{"compound": "AlCo6P4", "space_group": "#187", "method": "PET-OMat-S (machine-learned potential)", "heat of formation [eV per atom]": -0.58}
{"compound": "ScCr6AlGe5", "space_group": "#187", "method": "DFT-PBE", "heat of formation [eV per atom]": -0.21}
{"compound": "manganese aluminium boride MAB phase", "space_group": "#65", "method": "DFT-r2SCAN", "remark": "doubtful: it includes the strain energy of another functional's geometry", "heat of formation [eV per atom]": -0.35}
{"compound": "Na2PdCrF7", "space_group": "#74", "method": "PBE+U", "heat of formation [eV per atom]": -2.60}
{"compound": "Bi2RuFeO6", "space_group": "#146", "method": "revTPSS", "remark": "doubtful: it includes the strain energy of another functional's geometry", "heat of formation [eV per atom]": -1.08}
{"compound": "ScInAl2N4", "space_group": "#1", "system": "P1-type order, 56% pairs of dissimilar atoms", "method": "DFT-PBE", "heat of formation [eV per atom]": -1.04}
{"compound": "CdCrSSe", "space_group": "R3m", "method": "SevenNet-0 (machine-learned potential)", "remark": "doubtful: it relaxed to a cell whose proportions differ from the given one's by over 8%", "heat of formation [eV per atom]": -0.44}
{"compound": "GaAl4P5", "space_group": "R3m", "method": "DFT-r2SCAN", "remark": "doubtful: it includes the strain energy of another functional's geometry", "heat of formation [eV per atom]": -0.70}
{"compound": "Ca6BiPbN2", "space_group": "#225", "method": "DFT (LDA)", "heat of formation [eV per atom]": -1.12}
{"compound": "GeScSbTe4", "space_group": "#160", "method": "PET-MAD-S 1.6 (machine-learned potential)", "remark": "doubtful: it includes the strain energy of another functional's geometry", "heat of formation [eV per atom]": -0.56}
{"compound": "Pb3HfNb2O9", "space_group": "#65", "method": "DFT (LDA)", "heat of formation [eV per atom]": -2.54}
{"compound": "Nb2CSi", "space_group": "#26", "method": "PET-OMAD-S (machine-learned potential)", "heat of formation [eV per atom]": -0.26}